First-principles data

## AuKO2 (Cmcm, No. 63), +1.5% equibiaxial strain in (001)
r²SCAN results
low-frequency dielectric constant: 6